am-InGaZnO4, O atom (bonded to 1 In and 2 Zn; 3.06 Å from the defect) at an O vacancy (charge 0; the missing O was bonded to 3 In and 1 Ga; nearest metals In at 1.5 Å, In at 2.1 Å, Ga at 2.5 Å, In at 2.8 Å and Ga at 3.5 Å) by r2SCAN (remark: such values missed their lab check; a learned potential made the glass) => C_Q(¹⁷O) -2.94 MHz, quadrupolar asymmetry parameter ηQ 0.64